Q: What does r²SCAN give for VMo5 (space group Cmmm, orthorhombic)?
A: The wavelength of the dip in R(λ) is 400 nm and the minimum reflectance of the dip is 55 %.

Q: What does r²SCAN give for Ag3Ga2AlSe6 (space group I-4, tetragonal)?
A: The hydrostatic pressure coefficient of the energy gap is 50.2 meV/GPa, the calculated change in band gap per unit volumetric strain is -2.91 eV, the calculated hydrostatic deformation potential of the lowest direct gap (dE/d ln V) is -2.91 eV and the bulk modulus −V(∂P/∂V) is 58.0 GPa.

Task: estimate the r²SCAN result for Zr10IrSb5 (space group I422).
Answer: atomic volume 21.8 A^3/atom

Q: What does r²SCAN+rVV10 shifted to the HSE06 gap give for RbK(NH2)2 (space group Pm)?
A: The RI at 589 nm (along b) is 1.59, the refractive index at 589 nm normal to the ab plane is 1.63 and the refractive index na at 589 nm is 1.70.